Q: What does optB86b-vdW give for Rh substituting for Zr (8-fold site) in Zr3GeO8 [I-42m] (1 in 6)?
A: The total spin moment ms of the cell is 1 μB and the largest local spin magnetic moment μ_spin is 0.562 μB.